Calculated properties

crystal & symmetry & system & method & remark & result \\
\hline
wurtzite-type Ga0.67Sc0.33N(0001) capacitor with Al-terminated NiAl(001) electrodes at zero bias & - & abrupt-interface single-domain slab with 8 cation planes, minority cations forming ordered zigzag chains, film lattice imposed in plane on CsCl-type NiAl & RPBE on r²SCAN+rVV10 geometries & the same calculation in r2SCAN+rVV10 missed its lab check; includes any change in the interface's bonding & switching-induced shift of the electron injection barrier (P away from minus toward the electrode) -0.94 eV \\
fluorinated bixbyite Y2O3(111), with 9.3 F per nm² & - & etch step *YF3 + *O + HF(g) + HF(g) → *YF3-F + *O-H + HF(g) (HF splitting its H-F bond over YF3 and O, with a second HF as the proton's relay), 1.94 nm² cell & HSE06-D3(BJ)//r²SCAN+rVV10 & not checked against measurements; the surface has many forms, and lower ones may exist & co-adsorption energy of the two reactant molecules (negative if bound) -1.34 eV; energy of the separated products relative to the separated reactants 0.13 eV; reaction energy from separated reactants to adsorbed products -0.94 eV \\
SiH3SiH2 adsorbed on Ru/Si-terminated CsCl-type RuSi(110) precovered with 14.4 F per nm² & - & slab cell with a surface area of 0.97 nm² & rev-vdW-DF2 & this method missed its lab check on clean surfaces; the surface itself rearranges; the layer rearranges into a lower form than its reference; an adsorbed state may be short-lived; a bond is so stretched that an adsorbate may be little more than its pieces; the search may have missed a lower arrangement of the layer; may include a further rebuilding of the surface; the layer is metastable; the clean surface was searched harder than the layer & change in adsorption energy relative to the clean surface (positive = weaker binding) 2.52 eV \\
SiO2/4H-SiC(11-20) interface & - & O atom (bonded to 2 Si at 1.64 to 1.65 Å with an angle of 144°; 2.4 Å from the defect's centre; 3.9 Å into the amorphous SiO2 from the interface) at an O vacancy (charge 0; 3.9 Å into the amorphous SiO2 from the interface) in a stack & r²SCAN ΔSCF on HSE06 geometries & atoms' shifts narrowly missed their lab check; one small model of the interface & E_B(O 1s, with defect) − E_B(O 1s, same atom without defect) -0.29 eV \\
hydroxylated α-Al2O3(0001), with 15.3 bridging OH per nm² & - & reaction O-H* + Al2Cl6 → O-Al2Cl5* + HCl (first ligand exchange), 1.37 nm² cell & r²SCAN+rVV10 & this method missed its lab check on barriers; a barrierless path may exist; a higher saddle may lie on the way; other bonds change too; the path ends above the lowest product, and the step's own rise may be far lower & overall energy barrier including desorption (largest rise from any state to a subsequent one) 1.28 eV \\
excess boron atom in a-Ti35Si22N43 & - & in one cell, at the most stable site, with nearby atoms N 1.48, Si 2.05, Si 2.14, Ti 2.26, Ti 2.33, Ti 2.52, Ti 2.88 Å away & r²SCAN & a learned potential made the glass & B vibrational frequency (frozen host, lowest of three modes) 420 cm⁻¹; frequency of the second-lowest of the three boron vibrational modes with the host held fixed 519 cm⁻¹; highest of the three normal-mode frequencies of boron in a rigid host 813 cm⁻¹ \\
clean Si(111)-2×2 with adatoms & - & band of the symmetric Si-H stretch of SiH3 bonded to Si (one mode per cell) at the reacting site after the step SiH4(g) → SiH3* + H* (at an adatom and the nearest rest atom (bare Si and bare Si)), 1.5 nm² cell & r²SCAN+rVV10 & not checked against measurements; the product may have lower forms & IR band intensity per simulation cell (electric field along the surface normal) 19 km/mol \\
excess boron atom in a-W2N & - & in one cell, at the highest saddle of the easiest endless path, with nearby atoms W 1.99, W 2.09, W 2.16, W 2.21 Å away & r²SCAN & a learned potential made the glass & AIM charge of B -0.79 e; approximate partial molar volume of boron (per atom) 11.4 Å3; largest shift in a host atom's position (one tungsten atom) 0.46 Å \\
Ir (iridium) & Fm-3m, #225 & brittle cleavage along a (111) sheet of P solutes occupying Ir lattice sites, phosphorus sheet concentration 3.91/nm², equivalent to 1 in every 4 primitive planar cells, neutral supercell, split at an interlayer distance of 2.22 Å & r²SCAN & - & unrelaxed cleavage energy at full separation 4.286 J m⁻² \\
TiSi2 (titanium disilicide) & Cmcm, #63 & Mo dissolved, element-rich limits at μ_i = μ_i(pure element) or where a vacancy formation energy reaches zero, other compounds neglected & RPBE on r²SCAN geometries & the same calculation in r2SCAN missed its lab check & activation energy for Ti-vacancy-mediated diffusion at equilibrium under Ti-rich conditions, referenced to the most stable site 7.56 eV; activation energy for Ti-vacancy-mediated diffusion at equilibrium under Si-rich conditions, referenced to the most stable site 5.70 eV \\
beta-gallium sesquioxide & - & (Ca_Ga–F_O) defect complex, most stable configuration of each charge state & HSEsol & the supercell may bias an open shell's anisotropy; not checked against measurements & lowest eigenvalue of the elastic dipole tensor in charge state +1, with the Fermi level at the VBM (positive for lattice expansion) 8.1 eV; intermediate principal double-force moment of the defect (elastic dipole, positive = expansive), charge +1, Fermi level at the top of the valence band 13.2 eV; most positive principal value of the elastic dipole tensor for charge state +1, Fermi level pinned at the VBM (positive for an expansive defect) 16.9 eV \\
octafluorocyclobutane adsorbed on fluorinated anatase TiO2(101), with 5.2 terminal F and 5.2 bridging F per nm² & - & coverage 0.86 per nm², intact & r²SCAN+rVV10 & - & d_min(F_ads···Ti_surf), nonbonded 3.42 Å \\
HfSiO4 (hafnium(IV) silicate) & I41/amd, #141 & (Si_Hf–Y_Hf) defect complex, charge -2, spin 1/2, about C1 symmetry, nucleus: O with 2 Si at 1.65 to 1.75 Å and 1 Hf at 2.31 Å, 1.75 Å from the atom with the most spin & r²SCAN on HSE06 geometries & - & C_Q(¹⁷O) -4.72 MHz; local spin population from Voronoi analysis 0.045 electrons \\
GaN (gallium mononitride) & - & (B_Ga–Mn_Ga) defect complex, charge +1, spin 3/2, about C1 symmetry, nucleus: B with 4 N at 1.65 to 1.67 Å, part of the defect, 3.15 Å from the atom with the most spin & PBEsol on HSE06 geometries & - & isotropic ¹¹B hyperfine coupling constant 5.49 MHz; b(¹¹B) (A∥ = a + 2b) 1.02 MHz; boron-11 quadrupole coupling constant (QCC) 0.17 MHz; local spin population from Voronoi analysis 0.018 electrons \\
Ru(0001) with no preadsorbed species & - & band of the symmetric Ru-C stretch of CH3 bonded to three Ru (one mode per cell) at the reacting site after the step AlMe2(OiPr) → AlMe(OiPr)* + Me*, 1.0 nm² per periodic cell & r²SCAN+rVV10 & such values missed their lab check in r2SCAN+rVV10; the product may have lower forms & harmonic vibrational wavenumber ν̃ 401 cm⁻¹; ν̃_harm with H replaced by ²H 374 cm⁻¹ \\
first transition state in the aqueous oxidation of the Si-Ge bond of SiH(GeH3)(OH)-GeH3 (a cluster model of SiGe) by H2O2 with HF & - & 3 further explicit waters, etchant at 1 mol/L, its parts already together, multistep oxidation; at this point: Si-O forms and 5 H transfers & B3LYP-D4/C-PCM & - & Si(central)–Ge(leaving) bond length 2.395 Å; absolute value of the imaginary frequency 166 cm⁻¹; d(Si–O) of the forming bond 2.081 Å; angle between the incoming and leaving groups at the reaction center 90 ° \\
amorphous Ga-Zn oxide (Ga:Zn = 2:1) & - & Ga atom (bonded to 4 O; 3.34 Å from the defect) at an O vacancy with two H 3.4 and 5.8 Å away (charge +2; as one H on metal and a hydroxyl; the missing O was bonded to 2 Ga and 1 Zn; the metals nearest to the vacant site are Ga at 1.7 Å, Ga at 2.0 Å, Zn at 2.2 Å, Ga at 3.3 Å and Zn at 3.4 Å) & LAK on r²SCAN geometries & such values missed their lab check; a learned potential made the glass; includes a lasting rearrangement of the glass; the sign means little, as η is near 1 & ⁷¹Ga quadrupole coupling C_Q (eQV_zz/h) 17.4 MHz \\
NiSi (nickel monosilicide) & Pnma, #62 & unsupported (100) film with a thickness of 1.28 nm, made, 20-atomic-layer slab, both surfaces Si-terminated, unrelaxed spacing of 0.87 Å to the subsurface Ni layer, ordered F adlayer (5.4 atoms/nm²) on the top surface, T = 300 K, transport along [010] & r²SCAN & not checked against measurements & ballistic electrical conductance per unit width with a rigid -0.2 eV shift of the Fermi level 9.15 G₀/nm; ballistic electrical conductance per unit width with a rigid -0.1 eV shift of the Fermi level 9.33 G₀/nm; ballistic electrical conductance per unit width with a rigid +0.1 eV shift of the Fermi level 8.14 G₀/nm; ballistic electrical conductance per unit width with a rigid +0.2 eV shift of the Fermi level 8.58 G₀/nm \\
activated complex in the gas-phase protolytic reaction between Pt(CH3)2(CO)2 and HCOOH that yields Pt(HCOO)(CH3)(CO)2 and CH4 & - & on the S = 0 spin surface & ωB97X-D3(BJ) & - & bond-forming H···C distance 1.26 Å; Mayer bond order of the forming H-C bond 0.57 \\
amorphous In-Ga-Zn-O (In:Ga:Zn = 1:3:6) & - & O atom (bonded to 1 Ga and 2 Zn at 1.82 to 1.97 Å), defect-free, melt-quenched sample 8 & r²SCAN with semicore states & such values missed their lab check; a learned potential made the glass & nuclear quadrupole coupling constant C_Q of ¹⁷O 5.15 MHz \\
4H-carborundum & - & (As_Si–H_i) defect complex, Si k-site, spin moment 0 μB at q = +2, 1 μB at q = +1, not the ground-state structure at q = +2 but a metastable one & HSE06 & one charge is never the lowest (negative U); the pair isn't bound at some charges & double donor level (2+/+) above E_v 1.71 eV; double donor level (2+/+) below E_c 1.43 eV \\
amorphous In-Ga-Zn-O (In:Ga:Zn = 5:1:6) & - & In atom (bonded to 5 O; 3.79 Å from the defect) at interstitial H (charge -1; as a hydroxyl; nearest metals Zn at 2.6 Å, In at 2.7 Å, Ga at 2.8 Å, Zn at 2.8 Å and In at 2.8 Å) & r²SCAN & not checked against measurements; a learned potential made the glass; it may ionize in a larger cell; metals trap two of the electrons, and in HSE06 such forms are almost never as stable as charge +1; without the cell's charged background, about 0.2 eV higher per unit of positive charge; with the core hole its sign may differ & In 1s BE shift (initial state only) vs. mean In BE of the defect-free film 0.28 eV; initial-state chemical shift of the In 1s XPS binding energy from the same atom's defect-free value -0.06 eV \\
a Si dangling bond (backed by two N and one O) near the interface of Si4O5N2 on Si(001) & - & 1.9 Å into the amorphous Si4O5N2 from interface 1, total charge 0, reaction: Si-F + H2O → Si-OH + HF & HISS & one path at one site in one model; not checked against measurements & E_IS − [E(neutral passivated site) + E(H2O, gas)] -0.31 eV; ΔE_TS relative to a lone neutral passivated DB and H2O gas 1.75 eV; energy of the final configuration relative to an isolated uncharged passivated centre and one H2O molecule in vacuum -0.02 eV \\
a-In-Zn-O (cation ratio In:Zn = 5:1) & - & O atom (bonded to 4 In; 3.35 Å from the defect) (the higher in shift of 2 such) at an O vacancy with one H 3.7 Å away (charge -1; as H on metal; the missing O was bonded to 3 In; the metals nearest to the vacant site are In at 1.9 Å, In at 2.0 Å, In at 2.4 Å, In at 2.7 Å and Zn at 4.0 Å) & r²SCAN & not checked against measurements; a learned potential made the glass; the structure isn't a minimum in HSE06; it may ionize in a larger cell; metals trap two of the electrons, and in HSE06 such forms are almost never as stable as charge +1; without the cell's charged background, about 0.2 eV higher per unit of positive charge; with the core hole its sign may differ & O 1s BE shift (initial state only) vs. mean O BE of the defect-free film 0.41 eV; initial-state chemical shift of the O 1s XPS binding energy from the same atom's defect-free value -0.23 eV \\
second transition state in the aqueous cleavage of the Si-C bond of Si(OH)3-CH2Si(OH)3 (a cluster model of SiC or SiCO) by F⁻ & - & 3 further explicit waters, etchant at 1 mol/L, associative path; at this point: Si-C breaks and H transfer & ωB97M-V/SMD//B3LYP-D4 & - & Wiberg bond order between the central Si and the leaving C 0.14; intrinsic atomic orbital (IAO) charge on the Si center 1.95 e; IAO charge on the leaving C -1.29 e \\
amorphous In-Ga oxide (In:Ga = 1:5) & - & O atom (bonded to 3 Ga; 2.64 Å from the defect) at an O vacancy holding one H (charge -1; as H on metal; the missing O was bonded to 3 Ga; nearest metals Ga at 1.4 Å, Ga at 1.9 Å, Ga at 2.0 Å, Ga at 3.2 Å and Ga at 3.5 Å) & r²SCAN & such values missed their lab check; a learned potential made the glass; metals trap two of the electrons, and in HSE06 such forms are almost never as stable as charge +1 & nuclear quadrupole coupling constant C_Q of ¹⁷O 5.19 MHz; EFG asymmetry parameter η 0.04 \\
Rh2Si & Pnma, #62 & brittle cleavage parallel to the (001) crystallographic plane, Co2Si structure, setting with c > a > b, interlayer spacing 0.80 Å at the cut, Rh termination on both surfaces & r²SCAN & - & surface broken bond density D_b 65.3 per nm²; P-wave modulus perpendicular to the plane 368 GPa \\
CuAl2 (copper dialuminide) & I4/mcm, #140 & substitutional Mn-Mn pair on Cu sites, θ structure, 96-site cell, d = 4.31 Å (ideal site spacing 4.24 Å), 2 host atoms neighbouring both, moments antiparallel & PBEsol on rescaled r²SCAN geometries & not checked against measurements; the functionals find different magnetic states & binding energy (positive for attraction) -0.076 eV \\
an extra Ni atom in hydrogenated amorphous silicon carbonitride (SiCN:H) with 39% H & - & charge 0, mean over cells & r²SCAN & the glass is a bond-switching model & Ni Bader charge, initial configuration of migration -0.22 e \\
a-Ga-Zn-O (cation ratio Ga:Zn = 5:1) & - & Ga atom (bonded to 4 O; to 5 O without the defect; 2.54 Å from the defect) at interstitial H (charge -1; as a hydroxyl; nearest metals Ga at 2.4 Å, Ga at 2.5 Å, Ga at 2.6 Å, Ga at 3.1 Å and Ga at 3.2 Å) & r²SCAN & not checked against measurements; a learned potential made the glass; metals trap two of the electrons; includes a lasting rearrangement of the glass; without the cell's charged background, about 0.2 eV higher per unit of positive charge; with the core hole its sign may differ & Ga 1s BE shift (initial state only) vs. mean Ga BE of the defect-free film 0.35 eV; initial-state chemical shift of the Ga 1s XPS binding energy from the same atom's defect-free value 0.23 eV \\
HfZrO4 (hafnium zirconate) & Pc, #7 & (C_O–Y_Zr) defect complex, polar orthorhombic phase, Hf and Zr in alternate (001) planes, charge +2, spin 1/2, on the O site with 2 Hf and 2 Zr at a mean 2.19 Å, about C1 symmetry, nucleus: Hf with 7 O at 2.03 to 2.27 Å, 3.23 Å from the atom with the most spin & HSE06 & - & local spin population from Voronoi analysis 0.011 electrons; PAW-sphere s spin population of the atom 0.001 electrons; p-orbital spin population in the atom's PAW sphere 0.001 electrons; N_d↑ − N_d↓ in the atom's PAW sphere 0.009 electrons \\
reaction Mo(C6H6)2(g) + 2 SiH2I2(g) → MoSi2(s) + 6 C2H2(g) + 2 H2(g) + 4 I(g) & - & - & RPBE//rev-vdW-DF2 & this method missed its lab check, putting depositions too far uphill & ΔE_elec of reaction 16.58 eV; Δ_rG at 200 °C, p_i = 1 bar for every gas 9.98 eV; Δ_rG at 300 °C, p_i = 1 bar for every gas 8.72 eV; Δ_rG at 400 °C, p_i = 1 bar for every gas 7.45 eV \\